- SrCaLa4In2N2 in I4/mmm: rSCAN average DOS within approximately ±0.4 eV of the Fermi level 0.468 states/eV per atom
- ScPt2Pb in Fm-3m, cubic: SevenNet-l3i5 (machine-learned potential) (remark: without LO-TO splitting) maximum zone-center phonon frequency (no LO-TO splitting) 145 cm⁻¹